{"compound": "hexagonal ordered Ti2CS0.5Se0.5", "space_group": "P-6m2", "method": "r2SCAN+SOC", "DOS within ~0.2 eV of E_F [states/eV per atom]": 0.277}
{"compound": "Ca4Pd4ZnAg", "space_group": "C2/m", "method": "MS0", "DOS within ~0.2 eV of E_F [states/eV per atom]": 0.358}
{"compound": "rhombohedral IrGe", "space_group": "R-3m", "method": "WC", "DOS within ~0.2 eV of E_F [states/eV per atom]": 0.489, "Fermi velocity averaged over the Fermi surface [10⁵ m/s]": 6.381}
{"compound": "tetragonal IrRh", "space_group": "I41/amd", "method": "r²SCAN", "DOS within ~0.2 eV of E_F [states/eV per atom]": 1.006, "Fermi velocity averaged over the Fermi surface [10⁵ m/s]": 5.370, "intraband plasma frequency ω_p (isotropic average) [eV]": 8.762, "ab-plane unscreened plasma frequency [eV]": 9.116, "Drude plasma frequency for light polarized along c [eV]": 8.007, "orientation-averaged ρλ product [10⁻¹⁶ Ω m²]": 4.252}
{"compound": "orthorhombic Ir2RhAl3", "space_group": "Cmmm", "method": "optB88-vdW", "DOS within ~0.2 eV of E_F [states/eV per atom]": 0.353}
{"compound": "hcp Mn", "space_group": "P63/mmc", "method": "HSE", "DOS within ~0.2 eV of E_F [states/eV per atom]": 0.833, "Fermi velocity averaged over the Fermi surface [10⁵ m/s]": 4.959}
{"compound": "tetragonal Ti3MoC2N2", "space_group": "P4mm", "method": "SCAN", "DOS within ~0.2 eV of E_F [states/eV per atom]": 0.415}
{"compound": "rhombohedral CaNi3", "space_group": "R-3m", "method": "GGA-PBEsol", "DOS within ~0.2 eV of E_F [states/eV per atom]": 0.969, "Fermi velocity averaged over the Fermi surface [10⁵ m/s]": 2.763}
{"compound": "rhombohedral LaAuGa2", "space_group": "R-3m", "system": "-3% isotropic strain within the (0001) plane", "method": "HSE", "DOS within ~0.2 eV of E_F [states/eV per atom]": 0.392, "Fermi velocity averaged over the Fermi surface [10⁵ m/s]": 7.093, "strain energy E_s [meV per atom]": 25.13, "average in-plane normal stress (+ tensile, − compressive) [GPa]": -6.176}
{"compound": "rhombohedral Sn2TiSe6", "space_group": "R-3", "method": "rVV10", "remark": "doubtful: it relaxed to a cell whose proportions differ from the given one's by over 8%", "DOS within ~0.2 eV of E_F [states/eV per atom]": 0.521, "Voigt–Reuss–Hill shear modulus [GPa]": 11.84, "modulus of elasticity (Hill average) [GPa]": 32.21, "C11 [GPa]": 84.81, "C12 [GPa]": 31.14, "C13 [GPa]": 26.22}
{"compound": "tetragonal TaWCo6", "space_group": "P4/mmm", "method": "GGA-PBEsol", "DOS within ~0.2 eV of E_F [states/eV per atom]": 0.919, "Voigt–Reuss–Hill shear modulus [GPa]": 164.5, "modulus of elasticity (Hill average) [GPa]": 415.2, "C11 [GPa]": 452.8, "C12 [GPa]": 209.2, "C13 [GPa]": 209.8}
{"compound": "tetragonal BaZnSi3", "space_group": "I-4m2", "method": "WC", "DOS within ~0.2 eV of E_F [states/eV per atom]": 0.374}
{"compound": "monoclinic ordered In1.5Ga0.5NSb", "space_group": "C2/m", "method": "r2SCAN+SOC", "DOS within ~0.2 eV of E_F [states/eV per atom]": 0.193}
{"compound": "tetragonal Ti2ZrZn3", "space_group": "P4/mmm", "system": "lattice parameters set to Ti2NbZn3 values", "method": "GGA-PBEsol", "DOS within ~0.2 eV of E_F [states/eV per atom]": 0.909, "intraband plasma frequency ω_p (isotropic average) [eV]": 5.036, "ab-plane unscreened plasma frequency [eV]": 5.536, "Drude plasma frequency for light polarized along c [eV]": 3.846, "orientation-averaged ρλ product [10⁻¹⁶ Ω m²]": 8.428, "bulk resistivity × MFP, basal plane [10⁻¹⁶ Ω m²]": 6.771}
{"compound": "Nb4C2PS", "space_group": "P-6m2", "method": "HSEsol", "DOS within ~0.2 eV of E_F [states/eV per atom]": 0.315}
{"compound": "tetragonal Hf2PdCu", "space_group": "P4/mmm", "method": "optB88-vdW", "DOS within ~0.2 eV of E_F [states/eV per atom]": 0.922, "Fermi velocity averaged over the Fermi surface [10⁵ m/s]": 3.300}
{"compound": "hexagonal molybdenum mononitride (MoN)", "space_group": "P63/mmc", "system": "-0.75% [0001] uniaxial strain", "method": "MS2", "DOS within ~0.2 eV of E_F [states/eV per atom]": 0.357, "strain energy E_s [meV per atom]": 1.272, "longitudinal stress in uniaxial tension (+) or compression (−) [GPa]": -5.286}
{"compound": "cubic MgGa3", "space_group": "Pm-3m", "method": "HISS+SOC", "DOS within ~0.2 eV of E_F [states/eV per atom]": 0.285}
{"compound": "tetragonal Hf2AgCu", "space_group": "P4mm", "method": "TM", "DOS within ~0.2 eV of E_F [states/eV per atom]": 0.539, "Fermi velocity averaged over the Fermi surface [10⁵ m/s]": 4.634}
{"compound": "rhombohedral TiTa4", "space_group": "R-3m", "system": "-1.2% isotropic strain within the (0001) plane", "method": "DFT-LDA", "DOS within ~0.2 eV of E_F [states/eV per atom]": 1.531, "strain energy E_s [meV per atom]": 4.298, "average in-plane normal stress (+ tensile, − compressive) [GPa]": -3.215}
{"compound": "tetragonal CaCoGeSi2", "space_group": "I4mm", "method": "HSE", "DOS within ~0.2 eV of E_F [states/eV per atom]": 0.256, "Voigt–Reuss–Hill shear modulus [GPa]": 39.52, "modulus of elasticity (Hill average) [GPa]": 105.7, "C11 [GPa]": 141.0, "C12 [GPa]": 93.14, "C13 [GPa]": 78.33}
{"compound": "Ti4Fe", "space_group": "I4/m", "system": "-0.8% biaxial strain in the (001) plane", "method": "GGA-PBEsol", "DOS within ~0.2 eV of E_F [states/eV per atom]": 1.305, "strain energy E_s [meV per atom]": 1.557, "average in-plane normal stress (+ tensile, − compressive) [GPa]": -2.037}
{"compound": "monoclinic ordered Ga1.5Al0.5NAs", "space_group": "Cm", "system": "lattice parameters set to Ga3AlN2P2 values", "method": "DFT-LDA", "DOS within ~0.2 eV of E_F [states/eV per atom]": 0.059}
{"compound": "rhombohedral YZr2", "space_group": "R-3m", "method": "HSE", "DOS within ~0.2 eV of E_F [states/eV per atom]": 0.905, "Fermi velocity averaged over the Fermi surface [10⁵ m/s]": 3.195}